{"formula": "BiKO2", "sg": "R-3m, rhombohedral", "xc": "MACE-MPA-0 (machine-learned potential)", "formation energy [eV/atom]": -1.47}
{"formula": "MnPd2Sb", "sg": "Pm-3m, cubic", "xc": "PBEsol", "remark": "doubtful: it includes the strain energy of another functional's geometry", "formation energy [eV/atom]": -0.22}